- Pt(111)-supported Ir5 cluster, unreacted with the surface: RPBE (remark: the same calculation in r2SCAN+rVV10 missed its lab check) energy of the heaped or upright form less the flat-lying form 0.14 eV
- PhSH adsorbed on bare W(110), coverage 0.88 per nm², intact: rev-vdW-DF2 (remark: at best metastable, as a reacted form is lower in r2SCAN+rVV10) shortest bond from adsorbate S to surface W 2.43 Å
- gas-phase dissociative electron attachment e⁻ + BHEt2 → BEt2⁻ + H: PBE0-D3(BJ)//ωB97X-D3(BJ) (remark: not checked against measurements) Eth (thermochemical, 0 K) 4.11 eV
- TiN (titanium nitride) in Fm-3m, under a constant hydrostatic pressure of 4 GPa, in tension along [111], other stresses relaxed, stress and strain counted from the hydrostatic state: GGA-PBEsol (remark: past the first instability in r2SCAN) tensile Cauchy stress σ at a strain of 32.5% 106.2 GPa, tensile Cauchy stress σ at a strain of 35% 109.7 GPa, tensile Cauchy stress σ at a strain of 37.5% 112.5 GPa, tensile Cauchy stress σ at a strain of 40% 114.2 GPa, tensile Cauchy stress σ at a strain of 42.5% 114.7 GPa, tensile Cauchy stress σ at a strain of 45% 113.5 GPa
- the fcc Rh(111) / one sheet of h-BN / fcc Rh(111) junction, listed from the bottom up, matched at 13:16:13 surface cells, strained by up to 1.8%, each crystal's close-packed rows turned from the last one's by 14° then 14°, the two leads aligned, taking the sheet's zigzag rows: r²SCAN+rVV10 (remark: the same calculation in r2SCAN missed its lab check; an idealized interface; a layer is distorted or partly rebuilt; it has moments that may be an artifact) work of adhesion (between the h-BN and the upper Rh) 0.85 J/m²
- H2O adsorbed on hydroxylated monoclinic HfO2(001), with 7.6 bridging OH per nm², coverage 0.95 per nm², intact: r²SCAN+rVV10 (remark: not checked against measurements) energy of adsorption, negative when adsorption is favorable -1.01 eV
- neutral atomic tantalum in the gas phase, lowest spin-unrestricted state found: scalar-relativistic r²SCAN highest occupied orbital energy -4.72 eV
- rutile GeO2 in P42/mnm, (V_O–Ga_Ge) defect complex, charge +1, atom: Ge with 5 O at 1.77 to 1.88 Å, 2.1 Å from the defect: PBEsol ΔSCF on r²SCAN geometries (remark: such values missed their lab check) Ge 2p binding energy shift with respect to the pristine bulk 0.64 eV